[DD-PBE0 on HSE06 geometries] β-silicon nitride (P63/m), complex formed by a H interstitial defect and a H interstitial defect (H_{i}–H_{i}), charge -1, spin 1/2, about Cs symmetry, nucleus: H with 1 H at 0.74 Å, part of the defect, 2.84 Å from the atom with the most spin, mean of 2 alike (remark: this charge is never the stable one): A_iso(¹H) = -0.31 MHz, electron–nuclear dipolar coupling A_dip of ¹H (A∥ = A_iso + 2A_dip) = 2.09 MHz, Voronoi spin population of the atom = 0.000 electrons
[HSE06] monoclinic gallia, complex formed by O-site C and a H interstitial defect (C_{O}–H_{i}), charge 0, spin 1/2, on the O site with 3 Ga at a mean 1.91 Å, about Cs symmetry, nucleus: H with 1 C at 1.08 Å, part of the defect, 1.08 Å from the atom with the most spin (remark: this charge is never the stable one): A_iso(¹H) = -41.6 MHz, electron–nuclear dipolar coupling A_dip of ¹H (A∥ = A_iso + 2A_dip) = -15.4 MHz, Voronoi spin population of the atom = 0.051 electrons, s-orbital spin population in the atom's PAW sphere = -0.010 electrons, spin-up minus spin-down p occupation in the atom's PAW sphere = 0.005 electrons
[DD-PBE0 on HSE06 geometries] alpha-quartz silicon dioxide (P3221), complex formed by a Si vacancy and a H interstitial defect (V_{Si}–H_{i}), charge +1, spin 1, about C1 symmetry, nucleus: H with 1 O at 0.96 Å, part of the defect, 2.85 Å from the atom with the most spin: A_iso(¹H) = -0.13 MHz, electron–nuclear dipolar coupling A_dip of ¹H (A∥ = A_iso + 2A_dip) = 3.85 MHz, Voronoi spin population of the atom = 0.002 electrons
[HSE06] monoclinic hafnium dioxide, complex formed by a F interstitial defect and a H interstitial defect (F_{i}–H_{i}), charge +1, spin 1/2, about C1 symmetry, nucleus: H with 1 O at 0.97 Å and 1 Hf at 2.41 Å, part of the defect, 4.39 Å from the atom with the most spin: A_iso(¹H) = 0.14 MHz, electron–nuclear dipolar coupling A_dip of ¹H (A∥ = A_iso + 2A_dip) = 0.83 MHz, Voronoi spin population of the atom = 0.000 electrons
[r²SCAN on HSE06 geometries] 4H-silicon carbide (P63mc), complex formed by Si-site P and a H interstitial defect (P_{Si}–H_{i}), 4H polytype, charge +1, spin 1/2, on the hexagonal site of Si, about C3v symmetry, nucleus: H with 1 C at 1.09 Å and 1 P at 1.75 Å, part of the defect, 1.75 Å from the atom with the most spin (remark: this charge is never the stable one): A_iso(¹H) = -12.0 MHz, electron–nuclear dipolar coupling A_dip of ¹H (A∥ = A_iso + 2A_dip) = 13.7 MHz, Voronoi spin population of the atom = 0.039 electrons
[r²SCAN on HSE06 geometries] silicon-I, complex formed by a monovacancy and a H interstitial defect (V_{Si}–H_{i}), charge 0, spin 1/2, about Cs symmetry, nucleus: H with 1 Si at 1.49 Å, part of the defect, 2.85 Å from the atom with the most spin: A_iso(¹H) = 2.22 MHz, electron–nuclear dipolar coupling A_dip of ¹H (A∥ = A_iso + 2A_dip) = 3.81 MHz, Voronoi spin population of the atom = 0.047 electrons
[HSE06] α-aluminium oxide (R-3c), complex formed by an Al vacancy and a H interstitial defect (V_{Al}–H_{i}), charge -1, spin 1/2, about C1 symmetry, nucleus: H with 1 O at 0.98 Å, part of the defect, 2.49 Å from the atom with the most spin: A_iso(¹H) = -0.18 MHz, electron–nuclear dipolar coupling A_dip of ¹H (A∥ = A_iso + 2A_dip) = 4.93 MHz, Voronoi spin population of the atom = 0.004 electrons
[PBEsol on HSE06 geometries] InGaZnO4 (P2/m), Li on Zn's site next to interstitial H, Ga and Zn ordered in rows, charge +1, spin 1/2, about C1 symmetry, nucleus: H with 1 O at 0.99 Å and 1 Li at 1.82 Å, part of the defect, 3.1 Å from the atom with the most spin: A_iso(¹H) = -0.20 MHz, electron–nuclear dipolar coupling A_dip of ¹H (A∥ = A_iso + 2A_dip) = 1.17 MHz, Voronoi spin population of the atom = 0.000 electrons
[r²SCAN on HSE06 geometries] wurtzite AlN (P63mc), C on N's site next to interstitial H, charge -1, spin 1/2, about Cs symmetry, nucleus: H with 1 C at 1.76 Å and 1 Al at 1.80 Å, part of the defect and with the most spin (remark: this charge is never the stable one): A_iso(¹H) = 721 MHz, electron–nuclear dipolar coupling A_dip of ¹H (A∥ = A_iso + 2A_dip) = 6.50 MHz, Voronoi spin population of the atom = 0.389 electrons
[PBEsol on HSE06 geometries] monoclinic zirconium oxide (P21/c), complex formed by a H interstitial defect and an O self-interstitial (H_{i}–O_{i}), charge 0, spin 1/2, about C1 symmetry, nucleus: H with 1 O at 0.97 Å and 1 Zr at 2.54 Å, part of the defect, 2.31 Å from the atom with the most spin (remark: this charge is never the stable one): A_iso(¹H) = -16.1 MHz, electron–nuclear dipolar coupling A_dip of ¹H (A∥ = A_iso + 2A_dip) = 13.7 MHz, Voronoi spin population of the atom = 0.006 electrons
[PBEsol on HSE06 geometries] anatase (titania), complex formed by O-site N and a H interstitial defect (N_{O}–H_{i}), charge +1, spin 1/2, about Cs symmetry, nucleus: H with 1 N at 1.03 Å, part of the defect, 1.03 Å from the atom with the most spin (remark: this charge is never the stable one): A_iso(¹H) = -39.2 MHz, electron–nuclear dipolar coupling A_dip of ¹H (A∥ = A_iso + 2A_dip) = 23.4 MHz, Voronoi spin population of the atom = 0.047 electrons
[r²SCAN on HSE06 geometries] disilicon dinitride oxide (Si2N2O) (Cmc21), complex formed by an O vacancy and a H interstitial defect (V_{O}–H_{i}), charge -2, spin 1/2, about C1 symmetry, nucleus: H with 1 Si at 1.56 Å, part of the defect, 1.56 Å from the atom with the most spin: A_iso(¹H) = -18.9 MHz, electron–nuclear dipolar coupling A_dip of ¹H (A∥ = A_iso + 2A_dip) = -3.59 MHz, Voronoi spin population of the atom = 0.042 electrons
[HSE06] h-boron nitride, complex formed by a B vacancy and a H interstitial defect (V_{B}–H_{i}), at the measured lattice, charge -1, spin 1/2, about C2v symmetry, nucleus: H with 1 N at 1.02 Å, part of the defect, 1.87 Å from the atom with the most spin: A_iso(¹H) = 0.79 MHz, electron–nuclear dipolar coupling A_dip of ¹H (A∥ = A_iso + 2A_dip) = -7.82 MHz, Voronoi spin population of the atom = 0.022 electrons, spin-up minus spin-down p occupation in the atom's PAW sphere = -0.001 electrons